{"formula": "the reaction Al(CH3)3* → Al(CH3)2* + CH3* on Al/Ni-terminated NiAl(110) precovered with 5.3 CH3 per nm²", "case": "0.94 nm² cell", "xc": "optB88-vdW//rev-vdW-DF2", "remark": "the same calculation in rev-vdW-DF2 missed its lab check on clean surfaces' barriers; the saddle has no imaginary mode on a rigid slab", "reverse activation barrier from the separately adsorbed products [eV]": 0.33}
{"formula": "Al(C2H5)3* + CuCl* → Al(C2H5)3Cl* + Cu* on Al/Cu-terminated θ-CuAl2(101)", "xc": "harmonic transition-state theory on optB88-vdW//rev-vdW-DF2", "remark": "the same calculation in rev-vdW-DF2 missed its lab check on barriers; the path's real top is probably higher; only an estimate, as no saddle converged", "log10 of the forward rate constant in s⁻¹ (200 °C, per site at unit coverages)": 1.6, "log10 of the forward rate constant in s⁻¹ (300 °C, per site at unit coverages)": 3.4, "log10 of the forward rate constant in s⁻¹ (400 °C, per site at unit coverages)": 4.7, "log10 of the backward rate constant in s⁻¹ (300 °C, per site at unit coverages)": 4.0}
{"formula": "Q³ α-cristobalite SiO2(101) surface (4.9 SiOH nm⁻²)", "case": "band of the Si-O stretch of OH bonded to Si (mixed with the motion of the slab's own bonds; 3 modes per cell) at the reacting site after the step O-H* + HfBr4 → O-HfBr3* + HBr, A_cell = 1.6 nm²", "xc": "DFT-PBEsol", "remark": "the product may have lower forms", "mean length of the stretching bonds [Å]": 1.630}
{"formula": "amorphous Ga-Zn oxide (Ga:Zn = 1:1)", "case": "O atom (bonded to 4 Zn at 1.95 to 2.04 Å), defect-free, quenched sample 7", "xc": "HSE06 on r²SCAN geometries", "remark": "such values missed their lab check; a learned potential made the glass", "quadrupole coupling C_Q of ¹⁷O [MHz]": -3.04}